## monoclinic HfO2 in P21/c, C on O's site next to Ta on Hf's site, charge +2, spin 1/2, on the O site with 3 Hf at a mean 2.08 Å, about C1 symmetry, nucleus: Hf with 7 O at 2.03 to 2.24 Å, 3.11 Å from the atom with the most spin
DD-PBE0 on HSE06 geometries results
remark: hardly checked against measurements for such a metal; the isotropic part lacks core polarization
isotropic ¹⁷⁷Hf hyperfine coupling a: 27.8 MHz
axial ¹⁷⁷Hf hyperfine coupling b (A∥ = a + 2b): 1.96 MHz

## hafnium zirconate (HfZrO$_{4}$) in Pc, complex of a Sr dopant on a Hf site and a Ti dopant on a Hf site, polar orthorhombic phase, Hf and Zr in alternate (001) planes, charge -1, spin 1/2, about C1 symmetry, nucleus: Hf with 7 O at 2.04 to 2.27 Å, 3.14 Å from the atom with the most spin
r2SCAN on HSE06 geometries results
remark: this charge is never the stable one; the isotropic part lacks core polarization
isotropic ¹⁷⁷Hf hyperfine coupling a: -6.05 MHz
axial ¹⁷⁷Hf hyperfine coupling b (A∥ = a + 2b): -0.27 MHz

## θ-aluminium oxide in C2/m, complex of a Hf dopant on an Al site and the H interstitial, charge -1, spin 1/2, on the Al site with 6 O at a mean 1.93 Å, about Cs symmetry, nucleus: Hf with 1 H at 1.96 Å and 6 O at 2.03 to 2.30 Å, part of the defect and with the most spin
PBEsol on HSE06 geometries results
remark: hardly checked against measurements for such a metal; the orbital term is left out, and may be large; the isotropic part lacks core polarization
isotropic ¹⁷⁷Hf hyperfine coupling a: 106 MHz
axial ¹⁷⁷Hf hyperfine coupling b (A∥ = a + 2b): -11.6 MHz

## hafnium(IV) silicate (HfSiO$_{4}$) in I4$_{1}$/amd, complex of a Ti dopant on a Hf site and a Si vacancy, charge -3, spin 1/2, about Cs symmetry, nucleus: Hf with 8 O at 1.92 to 2.36 Å, 4.5 Å from the atom with the most spin
HSE results
remark: the isotropic part lacks core polarization
isotropic ¹⁷⁷Hf hyperfine coupling a: 4.72 MHz
axial ¹⁷⁷Hf hyperfine coupling b (A∥ = a + 2b): 0.55 MHz

## alpha-quartz SiO2 in P3221, Hf on Si's site next to interstitial Cu, charge 0, spin 1/2, about C1 symmetry, nucleus: Hf with 4 O at 1.93 to 1.98 Å and 1 Cu at 2.61 Å, part of the defect, 2.61 Å from the atom with the most spin
PBEsol on HSE06 geometries results
remark: hardly checked against measurements for such a metal; this charge is never the stable one; the isotropic part lacks core polarization
isotropic ¹⁷⁷Hf hyperfine coupling a: 217 MHz
axial ¹⁷⁷Hf hyperfine coupling b (A∥ = a + 2b): 9.42 MHz